First-principles data

compound, case, method, remark, initial-state contribution to the mean oxygen 1s binding-energy shift from the same atoms in the absence of the defect [eV]
amorphous InGaZnO4, "12 O atoms (those within 4 Å of the defect) at an O vacancy holding one H (charge +1; as H on metal; the missing O was bonded to 2 In, 1 Ga and 1 Zn; nearest metals Ga at 1.7 Å, In at 2.4 Å, Zn at 2.6 Å, In at 2.8 Å and Zn at 3.2 Å)", DFT-r2SCAN, "not checked against measurements; a learned potential made the glass; without the cell's charged background, about 0.2 eV higher per unit of positive charge", 0.10